First-principles data

HSEsol gives BaCaP2As2 (space group P-1) a ΔH_mix relative to BaPAs (P21/m) and CaPAs (P21/m) of 43.75 meV/atom.
LDA gives AlSnO3 (space group P-31m) a calculated E_gap of 2.49 eV.
r²SCAN predicts that Ca2Zn2Sb2O (space group P63/mmc) has a directionally averaged hole effective mass (harmonic mean) of 0.172 m_0.
LDA gives MgPt6Pd (space group Fm-3m) an isotropic shear modulus μ (Hill approximation) of 83.31 GPa, a polycrystalline Young's modulus (Hill) of 225.9 GPa, an elastic stiffness constant C11 of 337.7 GPa, an elastic stiffness constant C12 of 222.4 GPa, an elastic stiffness constant C44 of 106.6 GPa and a polycrystalline Poisson's ratio ν (Hill average) of 0.356.